Simulation summary

orthorhombic yttrium orthocobaltite
functional: r²SCAN+U
smallest eigenvalue of the κ_lat tensor (r2SCAN+U, T = 300 K): 10.63 W/mK
maximum-to-minimum directional phonon thermal conductivity ratio at 300 K from r²SCAN+U: 1.0
mean fractional phonon linewidth ⟨Γ/ω⟩ at T = 300 K from r²SCAN+U: 1.2 %
four-phonon contribution to the total scattering rate of heat-carrying phonons at 300 K (BTE, r2SCAN+U): 4 %
lattice thermal conductivity along the most conductive direction at 300 K (BTE, r2SCAN+U): 11.02 W/mK
thermal-conductivity-weighted median phonon mean free path Λ_50 at 300 K (Boltzmann transport, r2SCAN with Hubbard U): 68.1 nm